crystal & symmetry & case & method & DOS near E$_{F}$ (about ±0.4 eV) [states/eV per atom] & ΔE relative to the R32 ordered structure (67% unlike pairs) [meV atom⁻¹] \\
\hline
Mo$_{3}$AsP$_{2}$ & No. 155 & R32-ordered, unlike-pair fraction 58% & r2SCAN & 0.400 & -13.72 \\